MACE-MPA-0 (machine-learned potential) predicts that Si2GeO6 in C222 (remark: doubtful: the cell and its end members may not have kept one structure) has an energy of mixing ΔE_mix (reference states: SiO2 and GeO2, both in space group P6422) of 4.014 meV per atom.